Simulation summary

Crystal, Space group, Case, Functional, Result
tetragonal Mg30CdZnO32, P4/mmm, -, HSE06, volume 9.4 Å3/atom
tetragonal BeGeN2, P-4m2, (112) surface plane, r²SCAN+rVV10, IP 6.27 eV
monoclinic MgZn4InAlO8, Pm, -, r2SCAN, D_calc 5.34 g/cm^3; energy above the convex hull of competing phases 24 meV per atom; atomisation energy per atom 4.54 eV per atom
trigonal NaAlZr6N8, P3m1, -, PBEsol, D_calc 6.11 g/cm^3; energy above the convex hull of competing phases 45 meV per atom; D(EF) 0.21 per eV per atom